PdSnTe (space group P213) by r2SCAN, intrinsic part, bands filled at 300 K -> r2SCAN SHC 60 ħ/e S/cm, unconventional spin Hall conductivity (r²SCAN, spin polarisation along the spin flow) 15 ħ/e S/cm
MgBi2 (space group R-3m) by r2SCAN, intrinsic part, bands filled at 300 K -> r2SCAN SHC 418 ħ/e S/cm, unconventional spin Hall conductivity (r²SCAN, spin polarisation along the spin flow) 170 ħ/e S/cm
rock-salt TaC (space group Fm-3m) by r2SCAN, intrinsic part, bands filled at 300 K -> r2SCAN SHC -251 ħ/e S/cm, unconventional spin Hall conductivity (r²SCAN, spin polarisation along the spin flow) 0 ħ/e S/cm
rock salt protactinium monocarbide by r2SCAN, intrinsic part, bands filled at 300 K -> r2SCAN SHC -99 ħ/e S/cm, unconventional spin Hall conductivity (r²SCAN, spin polarisation along the spin flow) 0 ħ/e S/cm
NiPtPb$_2$ (space group P-3m1, #164) by r2SCAN, intrinsic part, bands filled at 300 K -> r2SCAN SHC 205 ħ/e S/cm, unconventional spin Hall conductivity (r²SCAN, spin polarisation along the spin flow) 198 ħ/e S/cm
Pt3Bi2Sb (space group P63/mmc) by r2SCAN, intrinsic part, bands filled at 300 K -> r2SCAN SHC 806 ħ/e S/cm
Ti$_2$WTl (space group Fm-3m, #225) by r2SCAN, intrinsic part, bands filled at 300 K -> r2SCAN SHC 278 ħ/e S/cm, unconventional spin Hall conductivity (r²SCAN, spin polarisation along the spin flow) 0 ħ/e S/cm
Ta4CoSi (space group Cmmm) by r2SCAN, intrinsic part, bands filled at 300 K -> r2SCAN SHC -865 ħ/e S/cm, unconventional spin Hall conductivity (r²SCAN, spin polarisation along the spin flow) 259 ħ/e S/cm
CaBi$_2$ (space group I4$_1$/amd, #141) by r2SCAN, intrinsic part, bands filled at 300 K -> r2SCAN SHC 491 ħ/e S/cm, unconventional spin Hall conductivity (r²SCAN, spin polarisation along the spin flow) 357 ħ/e S/cm
Mg3CdPo4 (space group I-42m) by r2SCAN, intrinsic part, bands filled at 300 K -> r2SCAN SHC -12 ħ/e S/cm, unconventional spin Hall conductivity (r²SCAN, spin polarisation along the spin flow) 0 ħ/e S/cm
TiTa13C7 (space group P3) by r2SCAN, intrinsic part, bands filled at 300 K -> r2SCAN SHC -1325 ħ/e S/cm, unconventional spin Hall conductivity (r²SCAN, spin polarisation along the spin flow) 139 ħ/e S/cm
LaCu$_3$Au$_2$ (space group P6/mmm, #191) by r2SCAN, intrinsic part, bands filled at 300 K -> r2SCAN SHC 268 ħ/e S/cm, unconventional spin Hall conductivity (r²SCAN, spin polarisation along the spin flow) 33 ħ/e S/cm
Ir$_2$B (space group P6$_3$/mmc, #194) by r2SCAN, intrinsic part, bands filled at 300 K -> r2SCAN SHC 81 ħ/e S/cm, unconventional spin Hall conductivity (r²SCAN, spin polarisation along the spin flow) 369 ħ/e S/cm
Bi$_4$Pt$_4$O$_{13}$ (space group F-43m, #216) by r2SCAN, intrinsic part, bands filled at 300 K -> r2SCAN SHC 28 ħ/e S/cm, unconventional spin Hall conductivity (r²SCAN, spin polarisation along the spin flow) 0 ħ/e S/cm
Pt$_5$AsSe$_3$ (space group Pc, #7) by r2SCAN, intrinsic part, bands filled at 300 K -> r2SCAN SHC 238 ħ/e S/cm, unconventional spin Hall conductivity (r²SCAN, spin polarisation along the spin flow) 433 ħ/e S/cm
Tl4PbBi3 (space group Im-3m) by r2SCAN, intrinsic part, bands filled at 300 K -> r2SCAN SHC 1268 ħ/e S/cm, unconventional spin Hall conductivity (r²SCAN, spin polarisation along the spin flow) 0 ħ/e S/cm
Nb$_2$WO$_3$ (space group P4/mmm, #123) by r2SCAN, intrinsic part, bands filled at 300 K (remark: without its moments) -> r2SCAN SHC -202 ħ/e S/cm, unconventional spin Hall conductivity (r²SCAN, spin polarisation along the spin flow) 47 ħ/e S/cm
NaAu$_2$Tl (space group P6$_3$/mmc, #194) by r2SCAN, intrinsic part, bands filled at 300 K -> r2SCAN SHC 60 ħ/e S/cm, unconventional spin Hall conductivity (r²SCAN, spin polarisation along the spin flow) 119 ħ/e S/cm
Pd$_7$AuGe (space group Imm2, #44) by r2SCAN, intrinsic part, bands filled at 300 K -> r2SCAN SHC 637 ħ/e S/cm, unconventional spin Hall conductivity (r²SCAN, spin polarisation along the spin flow) 349 ħ/e S/cm
Ta$_{10}$Ga$_5$GeC$_2$ (space group Amm2, #38) by r2SCAN, intrinsic part, bands filled at 300 K -> r2SCAN SHC -1496 ħ/e S/cm, unconventional spin Hall conductivity (r²SCAN, spin polarisation along the spin flow) 42 ħ/e S/cm
Ta$_9$IrSb$_2$ (space group P-3c1, #165) by r2SCAN, intrinsic part, bands filled at 300 K -> r2SCAN SHC -1163 ħ/e S/cm, unconventional spin Hall conductivity (r²SCAN, spin polarisation along the spin flow) 186 ħ/e S/cm
TaNb$_2$O$_3$ (space group P4/mmm, #123) by r2SCAN, intrinsic part, bands filled at 300 K -> r2SCAN SHC -90 ħ/e S/cm, unconventional spin Hall conductivity (r²SCAN, spin polarisation along the spin flow) 13 ħ/e S/cm
Ca3ThTl2Pb6 (space group P-3m1) by r2SCAN, intrinsic part, bands filled at 300 K -> r2SCAN SHC 541 ħ/e S/cm, unconventional spin Hall conductivity (r²SCAN, spin polarisation along the spin flow) 281 ħ/e S/cm
Pt$_4$InBi$_3$ (space group P-6m2, #187) by r2SCAN, intrinsic part, bands filled at 300 K -> r2SCAN SHC 72 ħ/e S/cm, unconventional spin Hall conductivity (r²SCAN, spin polarisation along the spin flow) 163 ħ/e S/cm